GW (G0W0 from PBE) gives tetragonal PbBr2 (space group P42/mnm) a calculated lowest direct band-gap energy E_dir of 3.893 eV. When PbBr2 (Pnma) is measured, the band gap is 4.23 eV (from exciton spectrum). DFT-LDA predicts that PbHgSSe (space group R3m) (at 2 GPa) has an atomic volume of 29.4 Å3/atom. revTPSS predicts that hexagonal MnAs (space group P63/mmc) has a density of states N(E) averaged over approximately EF ± 0.2 eV of 0.626 states/eV per atom, a near-EF spin polarization of -24.58 % and a largest atomic spin magnetic moment of 2.805 Bohr magnetons. Measurements on it find an ordered moment of 2.7 μB (NiAs type, powder, for Mn, 293 K, magnetic form factor extrapolated to zero scattering vector, neutron diffraction). PET-OMat-S (machine-learned potential) gives zinc-blende MnN (space group F-43m) ((110)-plane biaxial strain: -1%) a lowest q = 0 optical phonon frequency ν_opt (minus sign if imaginary) of 553.2 1/cm. r2SCAN meta-GGA gives monoclinic HfWTi2O8 (space group Cm) (under uniaxial strain of +1.5% in the [010] direction) an atomic volume of 12.9 Å3/atom. GGA-PBE gives monoclinic Sn2Ge3SiN8 (space group Cm) a calculated lowest direct band-gap energy E_dir of 1.183 eV. SCAN predicts that D022 ZrAl3 (space group I4/mmm) (remark: doubtful) has an average vF of 6.325 10⁵ m/s. GGA-PBE predicts that Sc2AgSn (space group F-43m) has a ρ of 5.997 g/cm^3, a mean nearest-neighbour (NN) spacing of 3.053 Å, an a-axis length of 7.051 Å and a mean bond length between the Sc site and its 8 nearest neighbours of 3.053 Å. GGA-PBE predicts that Mo2Fe2NiSi4 (space group P3m1) has a density of states N(E) averaged over approximately EF ± 0.2 eV of 0.825 states/eV per atom. DFT-LDA gives rhombohedral Ta2Si3C3Sn2 (space group R3m) a density of states N(E) averaged over approximately EF ± 0.2 eV of 0.614 states/eV per atom. r2SCAN meta-GGA gives orthorhombic MgCdGa2Al2O8 (space group Imm2) (under uniaxial strain of +1% in the [100] direction) an a-axis length of 5.916 Å, a b-axis length of 5.980 Å, a unit-cell parameter c of 8.340 Å, a ρ of 5.156 g/cm^3, a mean nearest-neighbour (NN) spacing of 1.952 Å and a shortest O–neighbor distance in the first coordination shell of 1.899 Å. PET-OMat-S (machine-learned potential) predicts that monoclinic Sc5Al3N8 (space group Pm) (remark: without LO-TO splitting) has a maximum zone-center phonon frequency (no LO-TO splitting) of 708 1/cm.